Within r2SCAN, substitutional Pb on the As site (site 1 of 2) in monoclinic TaNbAsP (Cc) (1/8 substitution) is found to have a lattice constant a of 9.687 Å, a lattice constant b of 9.681 Å, a lattice constant c of 6.258 Å, a mean distance from the doped site to its 6 nearest neighbours of 2.754 Å and a change in volume per atom of 1.679 %. Within PBEsol, Ru substituting for Fe in Ni3Fe (P63/mmc) (1 in 6) is found to have a density of states within about 0.4 eV of the Fermi level of 0.950 states/eV per atom, a spin polarisation near the Fermi level of -44.02 %, a net spin moment of the cell of 26.31 μB and a largest spin moment on one atom of 2.884 μB. Within PBEsol, substitutional Fe on the Ni site (site 2 of 4) in hexagonal Pd3Ni7 (P-6m2) (x_Fe = 14.3%) is found to have a density of states within about 0.4 eV of the Fermi level of 1.454 states/eV per atom, a spin polarisation near the Fermi level of -52.30 %, a net spin moment of the cell of 7.205 μB and a largest spin moment on one atom of 2.562 μB. Ti2Ta2Co (I4/mmm) was studied in r2SCAN, where its density of states within about 0.4 eV of the Fermi level equals 1.016 states/eV per atom, its spin polarisation near the Fermi level equals 5.90 % and its largest spin moment on one atom equals 1.211 μB. Substitutional Sc on the Ta site in tetragonal TiTaV2Ge2 (P4mm) (1/4 substitution) was studied in r²SCAN+SOC, where its substitution energy equals -0.74 eV. Within MACE-MPA-0 (machine-learned potential), rhombohedral MgBiO3 (R-3) is found to have an elastic constant C44 of 57.52 GPa, a Poisson's ratio (Hill average) of 0.293, a longitudinal speed of sound in a polycrystal of 5.563 km/s, a transverse speed of sound in a polycrystal of 3.012 km/s and an elastic Debye temperature of 415.9 K. Within r2SCAN, the (100) face of monoclinic RuPS (P2_1/c) (5.3 Å thick film) is found to have a surface energy of 1.33 J/m2. The (100) face of orthorhombic Ti5Ge (Cmmm) (7.8 Å thick film) was studied in HSE06 (remark: doubtful: it includes the strain energy of another functional's geometry), where its surface energy equals 1.83 J/m2. Within LC-ωPBE, TaVO5 (Pnma) is found to have a theoretical widest gap near the Fermi level of 9.082 eV and a theoretical gap between filled and empty levels of 9.082 eV. Within r²SCAN+SOC, the (10-10) face of hexagonal Pd6Ge2S (P-62m) (17.9 Å thick film) is found to have a density of states within about 0.2 eV of the Fermi level of 0.408 states/eV per atom. Within HSE06, tetragonal La2O (P4/mmm) is found to have a theoretical band gap of 0.00 eV. A neutral V vacancy in V2Te3 (R-3c) (30-atom cell, Te-rich) was studied in r²SCAN+D3(BJ)-ATM, where its formation energy equals 0.71 eV. Within WC, the (100) face of orthorhombic InGa4P4Sb (Imm2) (4.0 Å thick film) (remark: doubtful: it includes the strain energy of another functional's geometry) is found to have a surface energy of 0.59 J/m2. Within r²SCAN-L, cubic ScTaRuFe (F-43m) is found to have a density of states within about 0.2 eV of the Fermi level of 0.218 states/eV per atom. Neutral Ru on the W site (site 1 of 3) in orthorhombic W3MoRu12 (Pmm2) (32-atom simulation cell) was studied in PBEsol, where its density of states within about 0.4 eV of the Fermi level equals 0.906 states/eV per atom. Within LDA, monoclinic Mg3CdHg4Se8 (C2) (remark: doubtful: it includes the strain energy of another functional's geometry) is found to have an energy of mixing from MgHgSe2 and CdHgSe2 in the C2/c structure of 0.091 meV/atom. Within HSE06+D3(BJ), substitutional I on the Br site (site 2 of 2) in orthorhombic Te2Br (Pnma) (1/16 substitution) is found to have a substitution energy of 0.17 eV. Mg2Ir3Zn6 (C2/m) was studied in PBEsol, where its formation energy equals -0.22 eV/atom. Within PBEsol, substitutional Zn on the Ga site in monoclinic Ru2GaB (P2_1/m) (1/8 substitution) is found to have a substitution energy of 0.45 eV. A (100) film of Zn2Ge3O8 (about 10 Å thick (on the ordered crystal's own axes), with Cd for the outermost Zn) was studied in HSE06, where its theoretical smallest direct gap equals 3.443 eV. Within r2SCAN, a neutral Ge vacancy (site 1 of 3) in tetragonal La2Ir3RhGe4 (P-4m2) (30-atom cell, chemical potentials of the pure elements) is found to have a formation energy of 2.14 eV. Within r2SCAN, the (010) face of monoclinic InAuZrTe3 (P2_1/m) (8.1 Å thick film) is found to have an ionization potential of 5.13 eV. orthorhombic Pd4AuSnAs2 (Immm) was studied in r2SCAN (remark: doubtful: it relaxed to a cell whose proportions differ from the given one's by over 8%), where its formation energy equals -0.28 eV/atom. Within r2SCAN, substitutional Al on the Hg site (site 4 of 4) in monoclinic Hg4Zn3Te7 (Cm) (1/12 substitution) (remark: doubtful) is found to have a substitution energy of -0.21 eV.